formula  space group  system  method  volume [Å³ per atom]
ordered In0.5Al0.5N  Cm, monoclinic  -3% uniaxial deformation along [100]  MACE-MPA-0+D3(BJ) (machine-learned potential)  12.6